Calculated properties

At the HSE06 on r2SCAN geometries level, a Ga atom (neighbours O at 1.81, 1.81 and 1.84 Å; nearest metal Ga at 2.99 Å; 1.78 Å from the defect) at an O vacancy (charge +1; the missing O was bonded to 2 Ga and 1 Zn; nearest metals Ga at 1.7 Å, Ga at 1.8 Å, Zn at 2.0 Å, In at 3.7 Å and Zn at 3.8 Å) in amorphous InGaZnO4 (remark: a learned potential made the glass; this form is never the stable one in HSE06) shows an atomic s spin population ρs in the PAW sphere of 0.040 electrons, a p component of the local spin magnetization in the PAW sphere of 0.054 electrons and an on-site d spin population (PAW sphere) of 0.013 electrons.
According to LAK on r2SCAN geometries, an O atom (neighbours Ga at 1.87 Å (which has 4 O), In at 2.10 Å (6 O), In at 2.11 Å (6 O); H at 2.11 Å; 2.11 Å from the defect) at interstitial H (charge 0; as H on metal; nearest metals Ga at 1.9 Å, Ga at 2.5 Å, In at 2.7 Å, Ga at 2.7 Å and In at 2.7 Å) in a-InGaO (In:Ga = 1:1) (remark: a learned potential made the glass; this form is never the stable one in HSE06) has an atomic s spin population ρs in the PAW sphere of 0.006 electrons and a p component of the local spin magnetization in the PAW sphere of 0.161 electrons.